Crystal, Case, Theory, Remark, "O 1s core-level binding energy (CLBE, from the surface's pre-adsorption vacuum level, aligned to one measured peak) [eV]", O 1s chemical shift referenced to the substrate's own O 1s line [eV]
"hydroxylated monoclinic HfO₂(-111) surface (2.3 terminal OH/nm², 2.3 bridging OH/nm²)", "surface O atom (bonded to 3 Hf, and to Si of the adsorbate; 1.3 Å below the adsorbate-free surface's top heavy atom) beside the adsorbed product of the step O-H* + SiPh(OMe)3 → O-SiPh(OMe)2* + MeOH, coverage = 0.76/nm2", PBEsol ΔSCF on r2SCAN+rVV10 geometries, "its lab check passed, but had no case like this; the product may have lower forms", 535.70, 0.35
a-SiO₂ (4.1 OH/nm²), "surface O atom (bonded to Si, and to S of the adsorbate; accepting an H bond from O; 0.9 Å below the adsorbate-free surface's top heavy atom) beside reacted SO2 (inserted into a surface Si-O bond), coverage = 0.69/nm2", HSE06 ΔSCF on r2SCAN+rVV10 geometries, "its lab check passed, but had no case like this; one small patch, and a learned potential made the glass; the surface is metastable, as it has a lower form; other products may be lower", 538.83, 0.66
amorphous Al2O3 with 7.2 OH per nm², "surface O atom (bonded to Al, and to Si of the adsorbate; 0.1 Å below the adsorbate-free surface's top heavy atom) beside the adsorbed product of the step O-H* + SiMe3(NMe2) → O-SiMe3* + HNMe2, coverage 0.90 per nm²", PBEsol ΔSCF on r2SCAN+rVV10 geometries, "its lab check passed, but had no case like this; one small patch, and a learned potential made the glass; the surface is metastable, as it has a lower form; the product may have lower forms", 535.44, -0.60